Computed values

Crystal, Space group, System, Functional, Calculated Eg [eV]
hexagonal LuCuGe, "P6_3mc, no. 186", NSP calculation, r2SCAN, 0.00
monoclinic AlB12C2, "Cm, no. 8", -, r2SCAN, 0.33
cubic Cs2TlYI6, "Fm-3m, no. 225", -, HSE06, 3.88
hexagonal Cs2KZn3As3, "P6_3/mmc, no. 194", -, HSE06, 1.17
trigonal Mg2ZnP2, "P3m1, no. 156", -, HSE06, 1.65
Rb2AgVSe4, Fddd, -, r²SCAN+rVV10, 1.26
monoclinic EuSbO4, "P2/c, no. 13", -, r2SCAN, 0.46
trigonal Na2CdS2, "P3_221, no. 154", -, HSE06, 2.66
CsU2O6, Imma, -, r²SCAN+U, 1.46
Ba3Cu2S2F4, Fmmm, -, DD-r²SCANH with spin-orbit coupling, 3.98
tetragonal Bi2ThO4Cl2, "I4/mmm, no. 139", -, r2SCAN, 2.66
cubic AuSiP, "P2_13, no. 198", -, HSE06, 1.43